Rh(hfac)(CO)2 adsorbed on Rh(211) precovered with 10.1 H per nm², 1.78 nm² cell, hfac: hexafluoroacetylacetonate by RPBE//rev-vdW-DF2 (remark: the same calculation in rev-vdW-DF2 missed its lab check on clean surfaces) => adsorption energy (negative if bound) 0.22 eV
H2 on the Al-terminated (100) surface of RuAl precovered with 22.3 O/nm², slab area 1.07 × 10⁻¹⁴ cm² per cell by RPBE//rev-vdW-DF2 (remark: the same calculation in rev-vdW-DF2 missed its lab check on clean surfaces; the surface itself rearranges; may include a further rebuilding of the surface) => adsorption energy (negative if bound) 0.02 eV, change in adsorption energy from the clean surface (positive if weaker) 0.01 eV
Ru(CH3)Cp(CO)2 adsorbed on Ru(0001) precovered with 7.5 NH per nm², 1.59 nm² cell by optB88-vdW//rev-vdW-DF2 (remark: the same calculation in rev-vdW-DF2 missed its lab check on clean surfaces; the layer has a lower arrangement that the search missed) => adsorption energy (negative if bound) -2.02 eV
SiMe3Cl adsorbed on β-Si3N4(0001) with 6.0 Cl and 6.0 NH per nm², coverage 0.67 × 10¹⁴ cm⁻², molecular state by HSE06-D3//r²SCAN+rVV10 (remark: not checked against measurements) => adsorption energy (negative if bound) -0.40 eV